Computed values

crystal; space group; case; theory; remark; result
Ga4HfV2; I4/mmm; -; DFT-r2SCAN; without LO-TO splitting; highest optical phonon frequency at Γ 308 cm^-1
CoPdAu2In; P3m1; -; PET-OMat-S (machine-learned potential); not the ground state; minimum optical phonon frequency ω_min at the Γ point (imaginary modes negative) 72.42 cm^-1
BiInO2Y6; Fm-3m; -; DFT-HSE06; -; minimum optical phonon frequency ω_min at the Γ point (imaginary modes negative) 67.50 cm^-1
Cu2LiSi; Fm-3m; P = 20 GPa; DFT (LDA); -; minimum optical phonon frequency ω_min at the Γ point (imaginary modes negative) 195.0 cm^-1
ZrIrCoAl; F-43m; -; DFT-HSE06; -; "electronic density of states near the Fermi level (within about 0.2 eV) 0.207 states/eV per atom; spin polarisation of the electronic states near the Fermi level 100 %; polycrystalline shear modulus in the Voigt-Reuss-Hill approximation 91.46 GPa; Young's modulus (Voigt–Reuss–Hill average) 234.9 GPa; stiffness matrix element C11 275.2 GPa; stiffness matrix element C12 134.8 GPa"
Cd3Mg2Se6Zn; P1; -; DFT-PBEsol; doubtful; ε(0) 9.3
rock-salt BaTe; Fm-3m; +1.5% biaxial strain in the (110) plane; PET-OMat-S (machine-learned potential); -; "E_strained − E_unstrained 3.139 meV/atom; mean in-plane stress (negative in compression) 0.741 GPa"
O3Sr; Aea2; P = 15 GPa; DFT-r2SCAN; -; "mean electronic dielectric constant ε∞ 3.094; n_avg (long-wavelength limit, mean over directions) 1.759"
LN-type zinc metastannate; -; uniaxial [1-100] strain of +3%; DFT-r2SCAN; -; V/N 11.4 A^3/atom
Cs2ZnF5; P4/mmm; -; optB88-vdW; -; enthalpy of formation -2.59 eV/atom
HgLi2SeSnTe3; Cm; uniaxial [010] strain of +1.6%; DFT-HSE06; -; V/N 31.2 A^3/atom
Pt2Ru; I4/mmm; -; DFT-HSE06; -; "electronic density of states near the Fermi level (within about 0.2 eV) 1.034 states/eV per atom; average band velocity magnitude at EF 4.751 10⁵ m/s"